- In4Bi (space group #164): r2SCAN (remark: without LO-TO splitting) highest phonon wavenumber at q = 0 (without LO–TO splitting) 112 cm^-1
- BaPbF6 (space group #148), +2.25% shear strain between [1-100] and [0001]: r2SCAN (remark: without LO-TO splitting) highest phonon wavenumber at q = 0 (without LO–TO splitting) 514 cm^-1
- Ca2FeCo3Si2P2 (space group #5), -2.4% biaxial strain in the (001) plane: r2SCAN (remark: without LO-TO splitting) highest phonon wavenumber at q = 0 (without LO–TO splitting) 431 cm^-1
- La3YO (space group #221), at 0.5 GPa: PBEsol (remark: without LO-TO splitting) highest phonon wavenumber at q = 0 (without LO–TO splitting) 298 cm^-1
- ordered Ni2Sn0.5Si0.5O4 (space group #216), at 2 GPa: SevenNet-l3i5 (machine-learned potential) (remark: without LO-TO splitting) highest phonon wavenumber at q = 0 (without LO–TO splitting) 782 cm^-1
- Sr2CuInO3S (space group P4/nmm), +0.8% biaxial strain in the (001) plane: SevenNet-0 (machine-learned potential) (remark: without LO-TO splitting) highest phonon wavenumber at q = 0 (without LO–TO splitting) 583 cm^-1
- ordered Cd0.2Zn0.8Se0.8Te0.2 (space group #160), -1.6% biaxial strain in the (11-20) plane: PBEsol (remark: without LO-TO splitting) highest phonon wavenumber at q = 0 (without LO–TO splitting) 235 cm^-1
- Pb4CGe3 (space group #115), -3% biaxial strain in the (001) plane: r2SCAN (remark: without LO-TO splitting) highest phonon wavenumber at q = 0 (without LO–TO splitting) 408 cm^-1
- B3PAsSb (space group #8), +0.8% uniaxial strain along [100]: PBEsol (remark: without LO-TO splitting) highest phonon wavenumber at q = 0 (without LO–TO splitting) 753 cm^-1
- Ca4AuCu (space group #97), -2% biaxial strain in the (001) plane: SevenNet-0 (machine-learned potential) (remark: without LO-TO splitting) highest phonon wavenumber at q = 0 (without LO–TO splitting) 169 cm^-1
- K2BaMo2O8 (space group #166): MACE-MPA-0+D3(BJ) (machine-learned potential) (remark: without LO-TO splitting) highest phonon wavenumber at q = 0 (without LO–TO splitting) 859 cm^-1
- Mo2IrNi (space group #123): r2SCAN (remark: without LO-TO splitting) highest phonon wavenumber at q = 0 (without LO–TO splitting) 221 cm^-1
- CrRu2Ga (space group #225): PBEsol (remark: without LO-TO splitting) highest phonon wavenumber at q = 0 (without LO–TO splitting) 241 cm^-1
- SnSi2O6 (space group #46): PBEsol (remark: without LO-TO splitting) highest phonon wavenumber at q = 0 (without LO–TO splitting) 1142 cm^-1
- LuBiO4 (space group #13): HSE06 (remark: doubtful; without LO-TO splitting) highest phonon wavenumber at q = 0 (without LO–TO splitting) 679 cm^-1
- YZn2Ga2 (space group #139), at 1.5 GPa: SevenNet-l3i5 (machine-learned potential) (remark: without LO-TO splitting) highest phonon wavenumber at q = 0 (without LO–TO splitting) 246 cm^-1